Computed values

An O atom (bonded to 1 In, 1 Ga and 2 Zn; 3.04 Å from the defect) at an O vacancy holding two H (charge 0; as two H on metals; the missing O was bonded to 2 In and 1 Zn; nearest metals In at 2.0 Å, In at 2.1 Å, Zn at 2.2 Å, Ga at 2.9 Å and Zn at 3.3 Å) in a-InGaZnO₄ model prepared by cooling at 3 K/ps was studied in r2SCAN meta-GGA (remark: not checked against measurements; a learned potential made the glass; with the core hole its sign may differ), where its initial-state O 1s core-level binding energy shift relative to the O average in the defect-free film equals 0.58 eV and its defect-induced initial-state shift in the O 1s binding energy of the same atom equals -0.05 eV.